Computed values

Within GGA-PBEsol, a (11-20) slab of trigonal C4HfSiZr2 (space group P3m1) (3.4 Å film) is found to have an ionisation energy of 3.82 eV.